Computed values

| Compound | Symmetry | System | Theory | Density of states N(E) averaged over approximately EF ± 0.2 eV [states/eV per atom] |
|---|---|---|---|---|
| orthorhombic ScHf₂NiCu₂Al₃ | Amm2 | (010) face, 16.7 Å thick film | HSE06 hybrid DFT | 0.461 |
| rhombohedral Sc₂Pd₂Sn | R3̄m | - | r2SCAN meta-GGA | 0.210 |
| tetragonal Hf₅Zn | P4/mmm | (110) face, 4.4 Å thick film | DFT-LDA | 1.286 |
| Hf3RuZn2 | P4/mmm | (110) surface, 6.9 Å film | r2SCAN meta-GGA | 0.999 |
| Au3In3Sn2 | - | (110) film, about 10 Å thick ({110} on the underlying tetragonal axes) | DFT (PBEsol) | 0.391 |
| CuNb2Se6 | C2/m | - | optB88-vdW | 0.362 |
| Sc3ZnAl2 | P4/mmm | - | r2SCAN+rVV10 | 0.466 |
| tetragonal CaRuCuSi₂ | I4̄m2 | (100) face, 11.9 Å thick film | HSE03 | 0.402 |